SiH3SiH2 adsorbate on Rh(111) precovered with acetylacetonate (acac) at an areal density of 1.9 nm⁻², 1.57 nm² cell, acac: acetylacetonate by rev-vdW-DF2 (remark: a bond is so stretched that an adsorbate may be little more than its pieces; an adsorbed state may be short-lived) => nearest surface Rh distance from adsorbate Si 2.26 Å, nearest surface Rh distance from adsorbate H 1.61 Å, longest Si-H bond length in the adsorbate 1.89 Å, length of the Si–Si bond in the adsorbed state 2.92 Å
adsorption complex of cyclo[CH(SiCl2)CHCHCHCH] on the (011) plane of MnP-type RhSi terminated by Si atoms (b the shortest axis, c the longest) by rev-vdW-DF2 => nearest surface Rh distance from adsorbate Si 2.34 Å, nearest surface Si distance from adsorbate C 1.94 Å, nearest surface Rh distance from adsorbate C 2.41 Å, longest Cl-Si bond length in the adsorbate 2.14 Å, internal Si-C bond length of the adsorbate 1.89 Å, longest carbon-carbon bond length in the adsorbate 1.56 Å